Simulation summary

## O vacancy capturing one H in amorphous Ga-Zn-O (Ga:Zn = 1:5), q = +1, H–Zn = 1.64 and 1.79 Å, nearest O at 2.49 Å from H
r²SCAN results
remark: a learned potential made the glass; this method's wavenumbers just missed their lab check
highest harmonic wavenumber of H: 1530 cm-1
Bader charge of H: -0.44 e

## V_OH defect (one H inside an O vacancy) in a-In-W-Zn-O with In:W:Zn = 3:1:2, q = +1, H–In = 1.80 and 2.35 Å, nearest O at 2.79 Å from H
r²SCAN results
remark: a learned potential made the glass; this method's wavenumbers just missed their lab check
highest harmonic wavenumber of H: 1475 cm-1
Bader charge of H: -0.41 e

## O vacancy capturing one H in amorphous In-Ti-O (In:Ti = 5:1), charge state q = -1, H with one Ti neighbor at 2.07 Å, In neighbors at 2.15 and 2.39 Å and the closest O 2.46 Å away
r²SCAN results
remark: a learned potential made the glass; this method's wavenumbers just missed their lab check
highest harmonic wavenumber of H: 1064 cm-1
Bader charge of H: -0.56 e

## O vacancy capturing one H in amorphous Ga-Sn-O (Ga:Sn = 1:1), defect charge -1, H bridging Ga and Sn at 1.60 and 2.19 Å respectively, H to nearest O 2.54 Å
r²SCAN results
remark: a learned potential made the glass; this method's wavenumbers just missed their lab check
highest harmonic wavenumber of H: 1713 cm-1
Bader charge of H: -0.42 e

## V_OH defect (one H inside an O vacancy) in a-In-Mg-Zn-O with In:Mg:Zn = 3:1:2, charge state +1, H bonded to In (1.71 Å), closest O 2.41 Å away from H
r²SCAN results
remark: a learned potential made the glass; this method's wavenumbers just missed their lab check
highest harmonic wavenumber of H: 1810 cm-1
Bader charge of H: -0.35 e

## an O vacancy holding one H in amorphous Sn-Zn oxide (Sn:Zn = 1:1), charge +1, with H bonded to Zn at 1.62 Å, Zn at 1.86 Å, and 2.61 Å from the nearest O
r²SCAN results
remark: a learned potential made the glass; this method's wavenumbers just missed their lab check
highest harmonic wavenumber of H: 1619 cm-1
Bader charge of H: -0.45 e

## an O vacancy holding one H in amorphous In-Hf oxide (In:Hf = 5:1), charge -1, with H bonded to In at 1.97 Å, Hf at 1.99 Å, and 2.47 Å from the nearest O
r²SCAN results
remark: a learned potential made the glass; this method's wavenumbers just missed their lab check
highest harmonic wavenumber of H: 1512 cm-1
Bader charge of H: -0.59 e

## an O vacancy holding one H in amorphous In-Sn-Zn oxide (In:Sn:Zn = 4:1:1), charge +1, with H bonded to Sn at 1.82 Å, In at 2.15 Å, and 2.74 Å from the nearest O
r²SCAN results
remark: a learned potential made the glass; this method's wavenumbers just missed their lab check
highest harmonic wavenumber of H: 1469 cm-1
Bader charge of H: -0.44 e